Simulation summary

4H-silicon carbide (P6_3mc, hexagonal), C-C pair (C_Si–C_Si), 4H polytype, +2 charge state, C1 symmetry by HSE06 at r2SCAN's lattice (remark: the structure may be metastable in r2SCAN; the structure changed as it relaxed; further local modes may be missing) => bond length C-C (the shortest at the defect) 1.475 Å, mean distance from C to 3 C neighbours (for the defect's C with the longer distance to its nearest C) 1.520 Å
clean (001)-oriented monoclinic HfO2 surface, C atom (bonded to 2 C and N) of intact adsorbed aniline, adsorbed at a surface density of 0.95 × 10¹⁴ per cm² by r2SCAN+rVV10 (remark: the surface is metastable, as it has a lower form) => bond length C-C 1.39 Å, bond length C-N 1.44 Å, height above the adsorbate-free surface's top heavy atom 2.1 Å